DFT results

Within r2SCAN, Zr₂SnC MAX phase is found to have a shear modulus of 87 GPa and a Young's modulus of 215 GPa. Measurements on it find a Young's modulus of 178 GPa (211 MAX phase).
Within r2SCAN, ZrFe₆Ga₆ [Immm, orthorhombic] is found to have a shear modulus of 77 GPa and a Young's modulus of 195 GPa.
Within r2SCAN, ZnSc₂O₄ [Pnma, orthorhombic] is found to have a shear modulus of 51 GPa and a Young's modulus of 135 GPa.
Within r2SCAN, HfCuSi₂ [P4/nmm, tetragonal] is found to have a shear modulus of 94 GPa and a Young's modulus of 231 GPa.
Within r2SCAN, NbGe [P213] is found to have a shear modulus of 84 GPa and a Young's modulus of 216 GPa.
CrB-type YSi [Cmcm, orthorhombic] was studied in r2SCAN, where its shear modulus equals 70 GPa and its Young's modulus equals 168 GPa.
Within r2SCAN, TbMnSi₂ [Cmcm, orthorhombic] is found to have a shear modulus of 81 GPa and a Young's modulus of 199 GPa.
CaC₄O₄ [I4₁/amd, tetragonal] was studied in r²SCAN+rVV10, where its shear modulus equals 19 GPa and its Young's modulus equals 52 GPa.